Simulation summary

Crystal  Space group  System  experiment  Theory  Result
MgTiO3  C2/m  -  MgTiO3 (rhombohedral, R-3): density = 3.84 g/cm³  GGA-PBE  lattice constant a 12.94 Å; lattice constant b 3.191 Å; lattice constant c 5.851 Å; density 3.374 g/cm³; mean distance to the nearest neighbour 1.867 Å; β of the conventional cell 101.8 °
Ti4CN3  Cmmm  biaxial ε_∥ = +0.8%, (010) plane  -  GGA-PBEsol  lattice constant a 6.032 Å; lattice constant b 8.432 Å; lattice constant c 3.010 Å; density 5.325 g/cm³; mean distance to the nearest neighbour 2.105 Å; shortest distance from C to its first shell of neighbours 2.094 Å